First-principles data

Q: What does transition-state theory on rev-vdW-DF2//r²SCAN+rVV10 give for the reaction N-H* + Ru(tmm)(CO)3 → N-Ru(CO)3(tmm·H)* (Ru(tmm)(CO)3 = tricarbonyl(trimethylenemethane)ruthenium) at a full inhibitor layer of butyltrihydroxysilane (bound by Si(nBu)(OH)3 + NH2* → SiC4H11O3* + NH3; 3.4 per nm²) on amorphous Si3N4 with 4.3 NH2 and 4.3 NH per nm² (1.16 nm² cell, gas at 10 Pa) (remark: not checked against measurements; from a constrained structure, not a true saddle; its edge-sharing tetrahedra may be unusually reactive; one patch of a glass that a learned potential made; the final products' energy is unknown; the slab has a lower form; with estimated vibrations)?
A: The log10 of the net turnover frequency in s⁻¹ at 150 °C, neglecting competing reactions is -50.1, the log10 of the net turnover frequency in s⁻¹ at 250 °C, neglecting competing reactions is -40.6 and the log10 of the net turnover frequency in s⁻¹ at 350 °C, neglecting competing reactions is -34.2.

Task: estimate the harmonic transition-state theory on optB88-vdW//rev-vdW-DF2 result for the step in which adsorbed CH3C(CH2)CHC(CH3)CH2O and adsorbed O react to give adsorbed CH3C(CH)CHC(CH3)CH2O and adsorbed OH on Ru(0001) (remark: the same calculation in rev-vdW-DF2 missed its lab check on barriers).
Answer: log10 of the forward rate constant in site⁻¹ s⁻¹ at 200 °C and unit coverages -0.9, log10 of the forward rate constant in site⁻¹ s⁻¹ at 300 °C and unit coverages 1.7, log10 of the forward rate constant in site⁻¹ s⁻¹ at 400 °C and unit coverages 3.5 and log10 of the backward rate constant in site⁻¹ s⁻¹ at 300 °C and unit coverages 3.1

Task: estimate the HSE06-D3(BJ)//r²SCAN+rVV10 result for the reaction Hf(NMe2)4 → HfC8H24N4(H)* (in which the surface's O-H bond parts, with what it took from the surface in brackets; Hf(NMe2)4 = tetrakis(dimethylamido)hafnium) at a full inhibitor layer of trichloro(propyl)silane (bound by Si(nPr)Cl3 + H* → SiC3H7Cl2* + HCl; 2.5 per nm²), less one molecule per cell, on amorphous HfO2 surface bearing 6.7 OH groups per nm² (supercell area of 1.19 nm²) (remark: not checked against measurements; a product has no bond to the surface, and might desorb; one patch of a glass that a learned potential made).
Answer: reaction energy before product desorption, relative to the separated reactants -1.08 eV

Q: What does DFT-r2SCAN give for an O atom (bonded to 1 In, 1 Ga and 2 Zn; 2.60 Å from the defect) at interstitial H (charge -1; as H on metal; nearest metals Zn at 1.8 Å, In at 1.9 Å, Zn at 2.5 Å, Ga at 2.8 Å and In at 3.1 Å) in low-density a-InGaZnO4 model with ρ = 5.53 g·cm⁻³ (remark: such values missed their lab check; a learned potential made the glass; usually not the lowest form at this charge)?
A: The electric quadrupole coupling constant C_Q of the O-17 nucleus is 3.82 MHz and the quadrupole asymmetry parameter η is 0.58.

Task: estimate the CCSD(T)//ωB97X-D3(BJ) result for electron-impact ion-pair formation from gas-phase GaH(NH2) giving Ga(NH2)⁺ and H⁻ (remark: not checked against measurements).
Answer: 0 K thermochemical limit for the reaction 9.15 eV

Q: What does HISS give for H_i in a-Ga2O3 (simulation cell of 180 atoms, sample ID 8) (remark: a learned potential made the glass; not checked against measurements)?
A: The depth of the (+1/-1) level below the conduction band edge with each charge state at its most stable site and only the hydride counted at -1 is 0.23 eV and the energy of the conduction band minimum relative to the (+1/-1) transition level, between each charge state's most favourable site is 0.23 eV.

Q: What does RPBE//rev-vdW-DF2 give for adsorbed layer of O atoms on Si-terminated TaSi2(10-12) (A = 1.53 nm²) (remark: not checked against measurements; the surface itself rearranges; lies above a mixture of thinner and denser layers in rev-vdW-DF2)?
A: The integral formation energy per adsorbate at 5.9 nm⁻², referred to gaseous O2 is -3.24 eV, the integral formation energy per adsorbate at 7.9 nm⁻², referred to gaseous O2 is -3.20 eV, the integral formation energy per adsorbate at 9.8 nm⁻², referred to gaseous O2 is -3.24 eV, the integral formation energy per adsorbate at 11.8 nm⁻², referred to gaseous O2 is -3.22 eV and the integral formation energy per adsorbate at 18.3 nm⁻², referred to gaseous O2 is -3.16 eV.

Q: What does transition-state theory on r²SCAN+rVV10 give for one triplet O2 molecule in a-SiO2 (remark: not checked against measurements; a learned potential made the glass; the search can miss sites where the gas takes an electron or reacts; uncertain by an order of magnitude or more)?
A: The lg P at 25 °C (permeability P in mol/(m·s·Pa), dilute permeant, median over 5 cells) is -23.9.

Q: What does RPBE//rev-vdW-DF2 give for the surface step NbI5* + Si* ⟶ NbI4* + SiI* on NbSi2(10-12) terminated by Si (remark: this method puts whole depositions too far uphill; the surface itself rearranges; a pose with a barely broken bond is lower)?
A: The reaction energy with each species adsorbed separately is -1.10 eV.

Task: estimate the TASK on r²SCAN geometries result for In-doped SiGe (F-43m, 6.25% of Ge sites substituted, 1.5×10²¹ cm⁻³) (non-SOC calculation, ordered alloy host at its undoped r2SCAN lattice constants, periodic neutral impurity array) (remark: not checked against measurements).
Answer: hole Fermi energy (Ev − EF) with the acceptors replaced by host atoms and their holes compensated by jellium 0.499 eV

Task: estimate the ωB97M-V/SMD//B3LYP-D4 result for the first transition state in the aqueous cleavage of the Si-Si bond of SiH(OH)-SiH2 in the ring SiH(OH)(SiH2)4 (a cluster model of amorphous silicon) by HF (3 further explicit waters, etchant at 1 mol/L, associative path; at this point: Si-F forms and 2 H transfers).
Answer: bond order (Wiberg) of the Si–Si linkage to the departing fragment 0.82, IAO net charge q(Si) of the central atom 0.88 e, partial charge on the leaving silicon from intrinsic atomic orbital analysis 0.06 e and Wiberg index of the developing Si···F bond 0.30

Task: estimate the rev-vdW-DF2 result for CHCCHCHC* dissociation into CHCCH* and CHC* on Cu(111) (remark: not checked against measurements).
Answer: reaction energy with each species adsorbed separately 1.08 eV

Task: estimate the r²SCAN+rVV10 result for wurtzite ZnO with Ga on 4.17% of the cation sites and compensating vacancies on 2.08% of the cation sites (stress-free, one quasi-random Zn45Ga2O48 cell, single domain) (remark: not checked against measurements).
Answer: e33 piezoelectric coefficient 1.31 C/m2, e31 piezoelectric coefficient -0.75 C/m2, e15 piezoelectric coefficient -0.51 C/m2 and thin-film piezoelectric stress constant e31,f (clamped) -1.44 C/m2

Q: What does RPBE give for YAu2 (I4/mmm) (remark: not checked against measurements)?
A: The areal ballistic conductance for transport normal to the (001) plane is 0.491 ×10¹⁵ S/m², the areal ballistic conductance for transport normal to the (100) plane is 0.430 ×10¹⁵ S/m², the areal ballistic conductance for transport normal to the (110) plane is 0.444 ×10¹⁵ S/m², the areal ballistic conductance for transport normal to the (101) plane is 0.452 ×10¹⁵ S/m², the areal ballistic conductance for transport normal to the (111) plane is 0.450 ×10¹⁵ S/m² and the orientation-averaged ballistic conductance per unit area is 0.466 ×10¹⁵ S/m².

Q: What does RPBE give for Al_Cu–V_Cu defect complex in CuAl (C2/m) (β = 125°) (remark: the same calculation in r2SCAN missed its lab check on diffusion in compounds; a lower path may exist; the path runs obliquely to this direction)?
A: The migration energy Em (∥ c) is 1.23 eV, the c-axis diffusion activation energy Q, E_f + Em, stoichiometric composition at 300 °C is 1.90 eV and the migration energy along c, referenced to the lowest-energy metastable state on the migration path is 1.16 eV.

Q: What does r²SCAN+rVV10 give for TiBr4 on O-precovered Ir(111) (quarter monolayer, fcc hollows, 2×2 periodicity) (molecular adsorption, coverage 0.98 nm⁻²) (remark: not checked against measurements; at best metastable, as a reacted form is lower in r2SCAN+rVV10; a bond of the surface opens)?
A: The electronic adsorption energy ΔE_ads, exothermic negative is -3.10 eV.

Task: estimate the HSE06 on r²SCAN+rVV10 geometries result for an α-PbO2-type TiO2 supercell of 8 formula units with 4 Ti replaced by In and another 4 by Sb (lowest-energy configuration found, relaxed to zero stress, space group P2/c) (remark: not checked against measurements; the α-PbO2-type cell's phonons weren't tested).
Answer: computed bandgap energy 3.02 eV

Q: What does HSE06 on r²SCAN geometries give for an O atom (bonded to 2 In and 2 Ga; 3.68 Å from the defect) at interstitial H (charge +1; as a hydroxyl; nearest metals Zn at 2.3 Å, In at 2.4 Å, Ga at 2.5 Å, Zn at 2.7 Å and In at 3.0 Å) in amorphous In-Ga-Zn oxide (In:Ga:Zn = 4:2:3) (remark: such values missed their lab check; a learned potential made the glass; includes a lasting rearrangement of the glass)?
A: The electric quadrupole coupling constant C_Q of the O-17 nucleus is 3.60 MHz.

Task: estimate the r²SCAN+rVV10//PBE0-D3(BJ) result for the gas-phase reaction BH2N(C(CH3)(NCH3))(CH3) → CH3NC(CH3)NCH2 + BH3 (remark: not checked against measurements).
Answer: reaction enthalpy ΔrH at T = 298 K 282.0 kJ mol⁻¹

Task: estimate the rev-vdW-DF2 result for the reaction CCHCHCHC* → CHCHCHC* + C* on Si-terminated hexagonal MoSi2(10-11) (remark: not checked against measurements).
Answer: reaction energy with each species adsorbed separately 0.16 eV

Q: What does ωB97M(2) with measured sublimation enthalpies and rev-vdW-DF2's formation energy of the solid give for the reaction 5 Rh(acac)3(g) + 3 SiHCl3(g) + 21/2 H2(g) → Rh5Si3(s) + 15 CH3CCH(g) + 15 CH2CO(g) + 9 HCl(g) + 15 H2O(g) (acac: acetylacetonate) (remark: the same calculation in ωB97M-V missed its lab check)?
A: The ΔH_298K for the reaction is 41.93 eV.

Task: estimate the rev-vdW-DF2 result for the step in which adsorbed CH3NCH and adsorbed O react to give adsorbed CH3NC and adsorbed OH on Mo(111) (remark: not checked against measurements).
Answer: reaction energy with each species adsorbed separately 0.23 eV

Task: estimate the ωB97M-V/SMD//B3LYP-D4 result for the second transition state in the aqueous cleavage of the Si-O bond of Si(OH)3-OSi(OH)3 (a cluster model of SiO2) by acid hydrolysis with H3O⁺ (3 further explicit waters, etchant at 1 mol/L, associative path; at this point: Si-O breaks and H transfer).
Answer: Si-O Wiberg bond order (bond to the leaving group) 0.28, IAO net charge q(Si) of the central atom 1.90 e and partial charge on the leaving oxygen from intrinsic atomic orbital analysis -0.86 e

Task: estimate the a collision-limit estimate on CCSD(T)//PBE0-D3(BJ) result for the gas-phase reaction SiI(NMe2)3 → SiI(NMe2)2 + NMe2 (remark: not checked against measurements).
Answer: log₁₀ of the upper-bound high-pressure-limit rate coefficient in s⁻¹ at 200 °C -23.8, log₁₀ of the upper-bound high-pressure-limit rate coefficient in s⁻¹ at 300 °C -16.1 and log₁₀ of the upper-bound high-pressure-limit rate coefficient in s⁻¹ at 400 °C -10.7

Task: estimate the optB88-vdW//rev-vdW-DF2 result for *Mo(OH)Cl4 → *MoCl4 + *OH on the Si-terminated (110) facet of Mo3Si (remark: the same calculation in rev-vdW-DF2 missed its lab check).
Answer: activation energy from the adsorbed reactant 0.20 eV

Task: estimate the RPBE result for the asymmetric Σ3 (55-1)/(117) tilt boundary about [1-10] in rock-salt-structured ZrN (remark: not checked against measurements; a lower structure may exist; the cut leaves faces that lie above the crystal's plain ones).
Answer: work of separation per unit area 2.83 J/m²

Task: estimate the DFT-PBEsol result for wurtzite-structure GaN with 16.7% of its cation sites occupied by Sc (σ = 0, single SQS configuration, Ga40Sc8N48) (remark: the same calculation in r2SCAN+rVV10 missed its lab check).
Answer: ε∞ perpendicular to c 6.05 and high-frequency dielectric constant parallel to the c axis 6.25

Q: What does r²SCAN+rVV10 give for wurtzite-structure Al0.75Sc0.25N with 8.33% of its cation sites occupied by La ((0001) film, in-plane biaxial strain +3%, a single quasi-random Al32Sc12La4N48 configuration) (remark: this method missed its lab check)?
A: The piezoelectric coupling coefficient kt^2 is 26.6 %.

Q: What does scalar-relativistic Hartree-Fock give for a single gas-phase pair of neutral Ne and Nb atoms (most stable electronic state found, E = 0 for the dissociated atoms) (remark: not checked against measurements)?
A: The interaction energy at a separation of 0.5 Å is 847.7 eV, the interaction energy at a separation of 0.6 Å is 474.9 eV, the interaction energy at a separation of 0.7 Å is 270.7 eV, the interaction energy at a separation of 0.8 Å is 162.8 eV, the interaction energy at a separation of 0.9 Å is 103.6 eV and the interaction energy at a separation of 1 Å is 68.87 eV.

Q: What does transition-state theory on r²SCAN+rVV10 (no better than guessing on published processes) give for the initial uptake of Mo(CO)6 with no inhibitor on bare Mo(110) versus AlN(0001), with NH2 on three in four of the top Al atoms and NH3 on the rest (precursor at 10 Pa) (remark: this method missed its lab check on sticking probabilities; first steps on ideal surfaces, not a film's selectivity; this approach missed its lab check on selectivity; uptake on Mo(110) may be too high)?
A: The lg of the substrate-to-substrate uptake rate ratio, Mo(110) divided by AlN, T = 150 °C is 15.9, the lg of the substrate-to-substrate uptake rate ratio, Mo(110) divided by AlN, T = 250 °C is 13.6 and the lg of the substrate-to-substrate uptake rate ratio, Mo(110) divided by AlN, T = 350 °C is 11.9.

Q: What does r²SCAN-D4/SMD//B3LYP-D4 give for HF2⁻-mediated Si–Ge bond scission in the SiGe model cluster Si(GeH3)(OH)2-GeH3 in water (no further explicit waters, etchant at 1 mol/L, associative path) (remark: this method missed its lab check; with so few waters the separated reactants lie too high, so the etchant seems too reactive; ωB97M-V's barriers for Ge and SiGe are far above those from measured etch rates)?
A: The Gibbs free energy barrier at 25 °C (largest rise from the reactants or any preceding minimum) is 43.1 kJ mol⁻¹ and the base-10 logarithm of the per-bond Eyring rate in s⁻¹ at 25 °C and an etchant concentration of 1 mol L⁻¹ is 5.2.

Q: What does DFT-r2SCAN give for an O atom (bonded to 2 In and 2 Zn; 3.65 Å from the defect) at an O vacancy holding one H (charge -1; as H on metal; the missing O was bonded to 1 Ga and 2 Zn; nearest metals In at 1.6 Å, In at 1.8 Å, Zn at 1.9 Å, Zn at 3.5 Å and In at 3.6 Å) in In-Ga-Zn oxide (amorphous, 5:1:3 metal atomic ratio) (remark: such values missed their lab check; a learned potential made the glass; it may ionize in a larger cell; metals trap two of the electrons, and in HSE06 such forms are almost never as stable as charge +1)?
A: The electric quadrupole coupling constant C_Q of the O-17 nucleus is 0.83 MHz and the quadrupole asymmetry parameter η is 0.58.